First-principles data

## a Ge dangling bond (backed by two Si and one Ge) with added OH near the interface of SiO2 on relaxed Si0.5Ge0.5(001), 0.9 Å into the Si0.5Ge0.5 from interface 1
hybrid DFT (HSE06) results
remark: one site in one model; the site was built around H, so may be tight; a lower structure may be missing; not checked against measurements
passivation energy relative to molecular O₂ and H₂, EF at Si₀.₅Ge₀.₅ mid-gap, negative when exothermic: -3.32 eV
reaction energy for defect + H₂O → passivated defect + 1/2 H₂ (negative if exothermic), Fermi level at midgap of Si₀.₅Ge₀.₅: -0.70 eV

## Si dangling bond (backed by one Ge, one O and one Si) with added OH near the interface of HfO2/SiO2 on Si0.5Ge0.5(001) strained to Si, 0.4 Å into Si₀.₅Ge₀.₅ from interface 4, the lower-side (001) Si₀.₅Ge₀.₅–SiO₂ interface
DFT (r2SCAN) results
remark: one site in one model; the site was built around H, so may be tight; a lower structure may be missing; not checked against measurements
passivation energy relative to molecular O₂ and H₂, EF at Si₀.₅Ge₀.₅ mid-gap, negative when exothermic: -4.81 eV
reaction energy for defect + H₂O → passivated defect + 1/2 H₂ (negative if exothermic), Fermi level at midgap of Si₀.₅Ge₀.₅: -2.32 eV

## Ge_2O≡Ge• dangling bond with added OH, near the Al₂O₃/Ge(001) interface, 0.2 Å from the bottom Al₂O₃/Ge(001) interface (interface 2), on the Ge side
HISS results
remark: one site in one model; the site was built around H, so may be tight; a lower structure may be missing; the passivant also bonds to other atoms; not checked against measurements
ΔE_rxn for passivation against O₂ and H₂ molecules at a mid-gap EF of Ge (negative exothermic): -3.24 eV
H₂O passivation energy E_pass with 1/2 H₂ evolved (EF = Ev + Eg/2 of Ge, exothermic if negative): -0.48 eV